First-principles data

Calculations on a Ca–O defect pair (Ca_Al–O_N) in AlN (global-minimum configuration found for each charge state) with HSE06 hybrid DFT (remark: not checked against measurements) yield a formation energy change ΔE_form of the defect in charge state 0 for a -1.5% hydrostatic change in cell volume of 206 meV, a formation energy change ΔE_form of the defect in charge state 0 for a +1.5% hydrostatic change in cell volume of -203 meV, a formation enthalpy change of the defect in charge state 0 with -2% equibiaxial strain in the (001) plane of 499 meV, a formation enthalpy change of the defect in charge state 0 with +2% equibiaxial strain in the (001) plane of -531 meV, a strain-induced shift in formation energy for the lowest-energy defect orientation, uniaxial stress along [100], -1% strain, q = 0 of 64 meV and a strain-induced shift in formation energy for the lowest-energy defect orientation, uniaxial stress along [100], +1% strain, q = 0 of -107 meV.
Calculations on a near-interfacial C_i defect in the Al₂O₃-on-4H-SiC(0001) structure (0.5 Å into the amorphous Al2O3 from interface 2, the C face, (000-1), of 4H-SiC against Al2O3, bonded to 1 C + 3 Si at charge +2, bonded to 2 Al + 1 C + 1 Si at charge -4, Fermi level at the VBM of 4H-SiC, against graphite) with r2SCAN meta-GGA (remark: one site in one model; includes a wider rearrangement of the stack; not checked against measurements) yield a defect formation energy in charge state 0 of 1.80 eV.
Calculations on the reaction Sn(dmae)* + 3 F* → Sn vacancy + SnF3(dmae)(g) (dmae = 2-dimethylaminoethoxide) at a top Sn atom (originally bonded to 5 O and 1 F) on fluorinated rutile SnO2(110), with 9.3 F per nm² (1.29 nm² cell) with rev-vdW-DF2//r²SCAN+rVV10 (remark: not checked against measurements; a ligand is more a radical than an anion; a state may be metastable; its electronic state is in doubt; sensitive to the slab's thickness) yield an etch product desorption energy of 4.96 eV.
With ωB97X-D3(BJ), we obtain for the gas-phase reaction of Mo(N(CH₃)₂)4 with Si₂H₆ to form Mo(N(CH₃)₂)3(SiH₃) and SiH₃N(CH₃)₂ an activation entropy at 298 K and 1 bar relative to the separated reactants on the singlet surface of -211.1 J/(mol K) and a zero-point energy correction to the activation enthalpy from separated reactants (singlet pathway) of 16.8 kJ/mol.
Calculations on SiH₂OCH(CH₃)₂* → CH₃CH(CH₃)O* + SiH₂* on the Si/Ti-terminated C54-TiSi₂(131) surface, indexed with a < b < c with harmonic transition-state theory on optB88-vdW//rev-vdW-DF2 (remark: the same calculation in rev-vdW-DF2 missed its lab check on barriers) yield a log10 of the forward rate coefficient in s⁻¹ at 200 °C of 10.7, a log10 of the forward rate coefficient in s⁻¹ at 300 °C of 11.1, a log10 of the forward rate coefficient in s⁻¹ at 400 °C of 11.4 and a 300 °C reverse rate constant per site at unit coverages, log10(k/s⁻¹) of 7.5.
Calculations on the reaction Ir(EtCp)(cod)* → Ir(cyclo[CCH2CH2CHCHCH2CH2CH])(EtCp)* + H* on Ir(111) precovered with 5.6 CO per nm² (1.61 nm² cell, cod: 1,5-cyclooctadiene) with optB88-vdW//rev-vdW-DF2 (remark: the same calculation in rev-vdW-DF2 missed its lab check on clean surfaces' barriers; the barrier may be too high, as the path starts above the reactants' lowest state) yield an activation energy from the adsorbed reactant of 1.19 eV and a transition-state destabilization relative to the clean surface, both energies referenced to the gas (positive = less stable) of 0.41 eV.
With HSE06 hybrid DFT, we obtain for interstitial O near the a-ZrO₂/a-Al₂O₃ interface (5.3 Å inside a-ZrO₂ from interface 1, Zr coordination number 3 (q = +2) and 3 (q = -2)) (remark: one site in one model; a metastable level; not converged with the cell's size; its depth differs with its charge; this method missed its lab check; includes rebonding) a vertical charge transition level above the VBM of amorphous ZrO₂ (charge -1 → -2) of 3.02 eV, a Franck-Condon relaxation energy in charge state -2 after the vertical transition from -1 of 1.55 eV and a mass-weighted distortion ΔQ (-1/-2) of 18.9 amu^½ Å.
With RPBE on rescaled r²SCAN geometries, we obtain for cleavage through a sheet of Hf on Cu sites in the (100) plane of Cu (Fm-3m) (3.92 Hf per nm² or 1 per 4 primitive cells of the plane, neutral cell, cut between atomic planes 1.79 Å apart) (remark: not checked against measurements) a rigid ΔW_sep per Hf atom (doped minus pure crystal) of 0.47 eV, an ideal cleavage strength (rigid separation, estimated at the opening where the r2SCAN stress peaks) of 19.0 GPa and a relative change in maximum cleavage stress with respect to the pristine crystal, estimated at the separation where the r²SCAN traction peaks of 4.3 %.
Calculations on the recoil ejection of AlF from the surface of fluorinated α-Al2O3(0001), with 15.3 bridging F per nm², then modified (O replaced by 2 F: 2.2 per nm²) (kick along the outward normal to the group AlF as a whole, which has 4 Al-F bonds to the surface and whose Al lies 1.34 Å below the highest atom, 1.37 nm² cell at 0 K) with RPBE on r²SCAN geometries (remark: not checked against measurements) yield an energy required to fully detach neutral AlF without re-optimisation of either fragment of 11.49 eV.
With CCSD(T)//ωB97X-D3(BJ), we obtain for the gas-phase dissociative ionization e⁻ + AlCl2(OSiMe3) → AlCl2 + OSiMe3⁺ (rearranged) + 2 e⁻ (remark: not checked against measurements) a 0 K thermochemical limit for the reaction of 11.84 eV.
With HSE06 hybrid DFT, we obtain for a Ge vacancy near the interface of HfO2/SiO2 on Si0.75Ge0.25(001) strained to Si (7.3 Å into the Si0.75Ge0.25 from interface 4, the lower (001) face of Si0.75Ge0.25 against SiO2, at a site bonded to 1 Ge + 3 Si) (remark: one site in one model) an integrated spin density in charge state +1 of 1 μB, a shortest distance between neighbouring atoms across the vacancy, Si-Ge, charge state +1 of 2.98 Å and a largest local magnetic moment by Hirshfeld analysis, on Si, charge state +1 of 0.46 μB.
With DD-r²SCAN, we obtain for a C–W defect pair (C_O–W_Hf) in HfZrO₄ (Pc) (ordered alloy, lowest-energy configuration for each charge state) (remark: the supercell may bias an open shell's anisotropy; not checked against measurements) a gradient of formation energy against tensile biaxial strain, (001) plane, charge -1, p-type limit (EF at VBM) of -81 meV/% and a ∂E_form/∂ε for [100] uniaxial loading with free lateral relaxation, tensile strain positive, charge -1, Fermi energy at the VBM of -9 meV/%.
Calculations on DB_As + Cl (As back-bonded to 2 Ga and 1 In) near the Al₂O₃/In₀.₅Ga₀.₅As(110) interface (in In₀.₅Ga₀.₅As, 1.0 Å from interface 2 (lower (110) face of In₀.₅Ga₀.₅As, against Al₂O₃)) with HISS (remark: one site in one model; the site was built around H, so may be tight; a lower structure may be missing; the passivant also bonds to other atoms; a nearby site is lower; a lower state of another sort isn't counted; not checked against measurements) yield an E_bind of Cl (isolated-atom reference, positive = stable against loss of the atom), same charge 0 with and without the atom of 1.40 eV, an Eb vs. free Cl atom (EF = EV of In₀.₅Ga₀.₅As, positive when bound) of 1.40 eV, a Cl binding energy relative to the gas-phase atom (positive when bound, EF midway between the VBM and CBM of In₀.₅Ga₀.₅As) of 0.99 eV and a Cl binding energy Eb (free-atom reference, positive if bound, EF at the In₀.₅Ga₀.₅As CBM) of 0.57 eV.
Calculations on the reaction Ti(N(CH3)2)3(Cp)* + H* → Ti(N(CH3)2)2(Cp)* + HN(CH3)2* on N/Ti-terminated TiN(100) with harmonic transition-state theory on optB88-vdW//rev-vdW-DF2 (remark: the same calculation in rev-vdW-DF2 missed its lab check on barriers) yield a log10 k_fwd (s⁻¹ per site, unit coverages) at 200 °C of -3.9, a log10 k_fwd (s⁻¹ per site, unit coverages) at 300 °C of -0.9, a log10 k_fwd (s⁻¹ per site, unit coverages) at 400 °C of 1.2 and a 300 °C reverse rate constant per site at unit coverages, log10(k/s⁻¹) of -16.5.
Calculations on the reaction Ti(CH3NCH2)(N(CH3)2)* → Ti(N(CH3)2)* + CH3NCH2* on Al-terminated Al3Ti(110) precovered with 8.6 C per nm² (surface cell area 1.4 nm²) with harmonic transition-state theory on r²SCAN+rVV10//rev-vdW-DF2 (remark: the same calculation in rev-vdW-DF2 missed its lab check on clean surfaces' barriers; the surface itself rearranges; the layer rearranges into a higher form than its reference, and a lower one may exist; the layer has a lower arrangement that the search missed; the barrier may be too high, as the path starts above the reactants' lowest state; may include a further rebuilding of the surface) yield a log10 of the forward rate coefficient in s⁻¹ at 200 °C of -4.9, a log10 of the forward rate coefficient in s⁻¹ at 300 °C of -1.7 and a log10 of the forward rate coefficient in s⁻¹ at 400 °C of 0.6.
Calculations on inward diffusion of O at the Ru(10-11) surface (the most weakly bound atom of an adsorbed layer of 15.1 O atoms/nm² (10 per cell), with the others left on the surface, from its most stable site up to 2.15 Å deep to that 2.15 to 4.3 Å deep) with BEEF-vdW on rescaled rev-vdW-DF2 geometries (remark: not checked against measurements) yield an overall ΔE‡ (no ZPE correction) of 2.16 eV.
Calculations on the ligand transfer O* + BBr3 → O-BBr2* + Br*, which hands Br to a top Si atom (originally bonded to 4 O) on amorphous SiO₂ bearing 1.4 free OH groups per nm² (1.45 nm² surface cell) with transition-state theory on HSE06-D3(BJ)//r²SCAN+rVV10 (remark: not checked against measurements; one patch of a glass that a learned potential made; the site is in a strained three-membered ring; the surface is metastable, as it has a lower form) yield a log10(rate/s⁻¹) per free site, from the gas at 1 Torr and 150 °C of 3.5, a log10(rate/s⁻¹) per free site, from the gas at 1 Torr and 250 °C of 3.0, a log10(rate/s⁻¹) per free site, from the gas at 1 Torr and 350 °C of 2.7, a common logarithm of the elementary-step rate constant in s⁻¹ at 150 °C, referenced to the adsorbed state of 8.9, a common logarithm of the elementary-step rate constant in s⁻¹ at 250 °C, referenced to the adsorbed state of 9.6 and a common logarithm of the elementary-step rate constant in s⁻¹ at 350 °C, referenced to the adsorbed state of 10.1.
Calculations on vanadium (V, which isn't a vacancy) on Si's site next to a vacancy of Si in 4H-SiC (P63mc) (4H polytype, charge -1, spin 1, on the hexagonal site of Si and the quasi-cubic site of Si, about Cs symmetry, nucleus: V with 4 C at 1.77 to 2.01 Å, part of the defect, 3.1 Å from the atom with the most spin) with HSE06 hybrid DFT (remark: transition-metal guests' couplings missed their lab check; the orbital term is left out, and may be large) yield a weakest principal component of the vanadium-51 hyperfine coupling of -0.07 MHz, a ⁵¹V principal hyperfine parameter Aii of intermediate magnitude of -7.19 MHz, a principal ⁵¹V hyperfine coupling constant of largest magnitude of 9.21 MHz and a core spin-polarization contribution to A_iso(⁵¹V) of 14.8 MHz.
Calculations on a freestanding 2.45-nm-thick (0001)-oriented thin film of Ta₂N (P-3m1) (15 atomic planes, Ta termination top and bottom, bulk-truncated d12(Ta–N) = 1.26 Å, 300 K, I ∥ [11-20]) with r2SCAN meta-GGA (remark: not checked against measurements) yield a ballistic conductance per width G/W at -0.2 eV relative to the Fermi level of 16.6 G₀/nm, a ballistic conductance per width G/W at -0.1 eV relative to the Fermi level of 16.9 G₀/nm, a ballistic conductance per width G/W at +0.1 eV relative to the Fermi level of 16.4 G₀/nm and a ballistic conductance per width G/W at +0.2 eV relative to the Fermi level of 16.6 G₀/nm.
Calculations on Cr on the Ga site (Cr_Ga) in GaAs (neutral defect with 3 unpaired electrons) with r²SCAN + T-matrix and Boltzmann transport (remark: this method missed its lab check; leaves out scattering by the defect's spin or reorientation; rough, as its electronic state depends on the k-points) yield a defect density threshold for 10% suppression of κph at T = 300 K of 1.4e+18 cm^-3 and a defect density threshold for 50% suppression of κph at T = 300 K of 5.3e+19 cm^-3.
Calculations on a Ca–N defect pair (Ca_Y–N_O) in cubic Y₂O₃ (charge +1, C1 symmetry, local vibrational mode: the only one, mainly a stretch of O-N) with HSE06 at r²SCAN's lattice (remark: its lab check passed, but had no case like this) yield a wave number within the harmonic approximation of 1065 cm^-1.
Calculations on an O atom (neighbours Zn at 1.97 Å (which has 4 O), Zn at 2.10 Å (5 O), In at 2.10 Å (6 O), In at 2.15 Å (5 O)) in amorphous InGaZnO_x (In/Ga/Zn molar ratio 5/1/3) (defect-free, melt-quenched sample 6, broadened by 1 eV, energy scale aligned to the experimental peak of ZnO) with LAK with a full core hole on r²SCAN geometries (remark: such values missed their lab check; a learned potential made the glass) yield a X-ray absorption onset E_onset at the O K edge (0.25 Mb criterion) of 531.64 eV, a centroid energy of the O K-edge absorption spectrum between 528 and 548 eV of 538.62 eV, an oxygen K-edge absorption peak energy (1st of 3 peaks) of 534.2 eV, an O K-edge absorption peak energy (2nd of 3 peaks) of 537.4 eV and an O K-edge XANES peak position (peak 3 of 3) of 541.5 eV.
With transition-state theory on r²SCAN+rVV10, we obtain for the reaction Si-CH3 + CH3OH → Si-OCH3 + CH4 of one molecule with one Si-CH3 bond in amorphous carbon-doped silicon oxide (SiCOH) with a methyl/Si molar ratio of unity (represented by Si₂₂C₂₂O₃₃H₆₆) (attack at the Si of one SiO3C1 unit, 1.84 Å bond taken as typical, leaving C attached to 3 H and 1 Si at 110°, 111° and 113° to this bond) (remark: not checked against measurements; the glass is a bond-switching model; may be several orders of magnitude too high; no tunnelling or back reaction) a common logarithm of the rate constant in s⁻¹ at T = 25 °C, given a molecule neighboring the bond of -22.4 and a log10(r/s⁻¹) for the per-bond rate r at 25 °C and an equilibrium gas pressure of 1 bar of -27.5.
With HSE06 ΔSCF on r²SCAN+rVV10 geometries, we obtain for a C atom (bonded to 2 H, C and Al; one of 2 alike) of intact adsorbed AlEt3 on fluorinated monoclinic HfO2(-111), with 18.3 F per nm² (coverage 0.76 per nm²) (remark: not checked against measurements; the surface is metastable, as it has a lower form; partly dissociated, with a bond stretched by over 18%; a bond of the surface opens) a binding-energy shift ΔEB of the C 1s level relative to C with 2 H, C and Al as neighbors in gaseous Et3Al of 0.20 eV.
Calculations on interstitial H near the interface of amorphous Al2O3 on SnO(001) (0.0 Å into the SnO layer from interface 1, coordination 1 O (q = +1) and 1 Sn (q = -1)) with HSE06+D3(BJ) (remark: one site in one model; one charge is only metastable; includes a wider rearrangement of the stack; the H stays a proton, with its electrons on the stack's own atoms; its depth differs with its charge; this method missed its lab check; includes rebonding) yield a Franck–Condon (vertical) charge transition level, 0 → +1, above the SnO valence band edge of 0.48 eV, a Franck-Condon relaxation energy in charge state +1 after the vertical transition from 0 of 1.80 eV and a mass-weighted distortion ΔQ (+1/0) of 13.3 amu^½ Å.
Calculations on the reaction Ga(CF3COO)* + F* + CF3COOH(g) → Ga(CF3COO)2* + HF(g) at a top Ga atom (originally bonded to 5 F) on fivefold site on the (01-12) surface of GaF₃ (2.01 nm² surface cell) with RPBE//r²SCAN+rVV10 (remark: not checked against measurements; a state may be metastable) yield a reaction energy of the ligand's uptake of 1.02 eV.
With r²SCAN+rVV10//rev-vdW-DF2, we obtain for Al(CH₃)₃ on Rh(211) with 1.7 hfac nm⁻² preadsorbed (1.78 nm² cell, hfac: hexafluoroacetylacetonate) (remark: the same calculation in rev-vdW-DF2 missed its lab check on clean surfaces; the layer rearranges into a higher form than its reference, and a lower one may exist; an adsorbed state may be short-lived; it may split as it lands; the layer has a lower arrangement that the search missed; the search may have missed a lower arrangement of the layer; the slab's lower magnetic state isn't used) a surface binding energy of the adsorbate, Eb (negative if bound) of -3.02 eV.
Calculations on vacancy-assisted Cr migration in Mo₃Si (Pm-3n) (Mo-substitutional, in a pair with V_Mo, rich limits at Δμi = 0 or zero vacancy formation energy, whichever is reached first, without other compounds) with PBEsol on r²SCAN geometries (remark: the same calculation in r2SCAN missed its lab check; diffusion in real samples may be far faster) yield a diffusion activation energy at the equilibrium vacancy concentration under Mo-rich conditions of 5.02 eV and a diffusion activation energy at the equilibrium vacancy concentration under Si-rich conditions of 4.53 eV.
With RPBE//r²SCAN+rVV10, we obtain for the reaction SbH* → Sb* + H* (decomposition of an adsorbed fragment; the group's H moves to a surface Ge atom that is bonded to its site) bridging neighbouring atoms of two dimers in one row (Ge and Ge) on otherwise bare Si(001) 2×1 surface whose outermost layer is Ge (2.36 nm² supercell) (remark: not checked against measurements) a reaction energy (to the product, at the best site found) of -0.87 eV.
With HSE06 hybrid DFT, we obtain for a N–vacancy defect pair (N_O–V_Ga) in β-Ga₂O₃ (CN(Ga site) = 4 O at 1.84 Å on average, CN(O site) = 3 Ga at 1.87 Å on average, total moment 0 μ_B in the +2 charge state and 1 μ_B in the +1 charge state) (remark: one charge is never the lowest (negative U); the same atoms are lower as another defect; it has rearranged away from the named sites) a total mass-weighted distortion ΔQ (+2/+1) of 2.88 amu^½ Å and a maximum displacement of any atom between the q = +2 and q = +1 geometries of 0.20 Å.
With ωB97X-D3(BJ), we obtain for gaseous LaPhCl2⁻ (doublet, rearranged, anion of: dichloro(phenyl)lanthanum) a ZPVE of 2.471 eV.
With r²SCAN-D4//ωB97X-D3(BJ), we obtain for the reactant complex for gas-phase oxidative addition of PH₃ to RhCl(CO)₂ to give RhH(PH₂)Cl(CO)₂ (2S+1 = 1) (remark: not checked against measurements) a relative enthalpy at 298 K (vs. separated reactants) of -143.3 kJ/mol.